Computed values

## tetragonal (P42/nmc) Hf0.5Zr0.5O2 with Y on 12.5% of the cation sites and F on 6.25% of the anion sites, stress-free, one quasi-random Hf14Zr14Y4O60F4 cell
PBEsol results
remark: the same calculation in r2SCAN+rVV10 missed its lab check; the tetragonal cell has distorted in this method
energy relative to the polar orthorhombic Pca2_1 phase: 23.9 meV per formula unit

## C-doped monoclinic ZrO2 (P21/c) with C on 1.56% of anion sites and charge-compensating vacancies on 1.56% of O sites, fully relaxed Zr32CO62 supercell
LDA results
remark: not checked against measurements
energy relative to the polar orthorhombic Pca2_1 phase: -47.9 meV per formula unit

## tetragonal P42/nmc HfO2 with Si and Ti substituting 3.12% and 3.12% of the cations, respectively, fully relaxed, single Hf30SiTiO64 SQS
r²SCAN results
remark: the same calculation in r2SCAN+rVV10 missed its lab check; the tetragonal cell is distorted, and is tetragonal only on average
energy relative to the polar orthorhombic Pca2_1 phase: 15.3 meV per formula unit

## C-doped monoclinic HfO2 (P21/c) with C on 3.12% of anion sites and charge-compensating vacancies on 3.12% of O sites, fully relaxed Hf32C2O60 supercell
LDA results
remark: not checked against measurements
energy relative to the polar orthorhombic Pca2_1 phase: -63.4 meV per formula unit

## centrosymmetric orthorhombic (Pbcn) Hf0.5Zr0.5O2 with Zn dopants on 3.12% and W dopants on 3.12% of the metal sites, fully relaxed, single Hf15Zr15ZnWO64 SQS
PBEsol results
remark: not checked against measurements
energy relative to the polar orthorhombic Pca2_1 phase: 65.2 meV per formula unit

## tetragonal P42/nmc HfO2 with Li substituting 6.25% of the cation sites and charge-compensating vacancies on 4.69% of the O sites, fully relaxed, single Hf30Li2O61 SQS
r²SCAN+rVV10 results
remark: this method missed its lab check; the tetragonal cell is distorted, and is tetragonal only on average
energy relative to the polar orthorhombic Pca2_1 phase: -31.8 meV per formula unit

## ZrO2 in the tetragonal P42/nmc structure with Se substituted on 1.56% of the anion sites, fully relaxed Zr32O63Se supercell
r²SCAN+rVV10 results
remark: this method missed its lab check
energy relative to the polar orthorhombic Pca2_1 phase: 39.2 meV per formula unit

## centrosymmetric orthorhombic (Pbcn) ZrO2 with Sc dopants on 12.5% and W dopants on 6.25% of the metal sites, fully relaxed, single Zr26Sc4W2O64 SQS
r²SCAN results
remark: not checked against measurements
energy relative to the polar orthorhombic Pca2_1 phase: 27.7 meV per formula unit

## Pbca HfO2 with 3.12% Ca cation-site substitution, 1.56% compensating O-site vacancies and 3.12% uncompensated O-site vacancies, fully relaxed, single Hf31CaO61 SQS
r²SCAN results
remark: not checked against measurements
energy relative to the polar orthorhombic Pca2_1 phase: -11.6 meV per formula unit

## antipolar o-ZrO2 (Pbca) with 6.25% of cation sites occupied by Ba and 6.25% by W, fully relaxed, single Zr28Ba2W2O64 SQS
LDA results
remark: not checked against measurements
energy relative to the polar orthorhombic Pca2_1 phase: -11.9 meV per formula unit

## tetragonal P42/nmc ZrO2 with Sc and V substituting 3.12% and 3.12% of the cations, respectively, fully relaxed, single Zr30ScVO64 SQS
r²SCAN+rVV10 results
remark: this method missed its lab check
energy relative to the polar orthorhombic Pca2_1 phase: 1.5 meV per formula unit